Calculated properties

| Crystal | System | Functional | Remark | Result |
|---|---|---|---|---|
| the transition state of the gas-phase ligand exchange SiH2Cl2 + Zn(C2H5)2 → SiH2ClCH2CH3 + Zn(C2H5)Cl | singlet path | ωB97X-D3(BJ) | - | imaginary frequency ν‡ (absolute value) 191 cm^-1; Si–Zn distance for the extra bond between the two reactants 2.66 angstrom; Mayer bond order of the additional Si–Zn bond between the two reactants 0.13; Cl–Zn distance for the extra bond between the two reactants 2.60 angstrom; Mayer bond order of the additional Cl–Zn bond between the two reactants 0.28; sum of Hirshfeld charges on the atoms of the first reactant -0.11 e |
| transition state for HfI₄ + Si(OH)(CH₃)(OSiH₃)₂ → Hf(OSi(CH₃)(OSiH₃)₂)I3 + HI in the gas phase | singlet path; second reactant: a molecular model of a silanol beside a methyl; surface modeled: a low-k organosilicate | ωB97X-D3(BJ) | another of the model's groups binds in the highest saddle, which may lie too low | imaginary frequency ν‡ (absolute value) 661 cm^-1; Hf–Si distance for the extra bond between the two reactants 3.49 angstrom; Mayer bond order of the additional Hf–Si bond between the two reactants 0.14; Hf–H distance for the extra bond between the two reactants 2.26 angstrom; Mayer bond order of the additional Hf–H bond between the two reactants 0.20; sum of Hirshfeld charges on the atoms of the first reactant 0.06 e |
| transition state of the gas-phase silylation Ni(CH2CHCH2)Cp + SiH4 → Ni(CH2CHCH2)(SiH3) + CpH | singlet PES | ωB97X-D3(BJ) | - | imaginary frequency ν‡ (absolute value) 1102 cm^-1; Ni–H distance for the extra bond between the two reactants 1.62 angstrom; Mayer bond order of the additional Ni–H bond between the two reactants 0.33; C–Si distance for the extra bond between the two reactants 2.66 angstrom; Mayer bond order of the additional C–Si bond between the two reactants 0.23; sum of Hirshfeld charges on the atoms of the first reactant 0.05 e |
| saddle point for the gas-phase RuO₄ + H₂ → RuO₂(OH)₂ addition | singlet PES | ωB97X-D3(BJ) | - | imaginary frequency ν‡ (absolute value) 1040 cm^-1; sum of Hirshfeld charges on the atoms of the first reactant -0.06 e |
| first-order saddle point along the gas-phase oxidative-addition pathway from RhCl₃ + SiH₄ to RhH(SiH₃)Cl₃ | singlet channel, step 2 out of 2 | ωB97X-D3(BJ) | - | imaginary frequency ν‡ (absolute value) 95 cm^-1; Rh–H distance for the extra bond between the two reactants 1.89 angstrom; Mayer bond order of the additional Rh–H bond between the two reactants 0.24; sum of Hirshfeld charges on the atoms of the first reactant -0.29 e |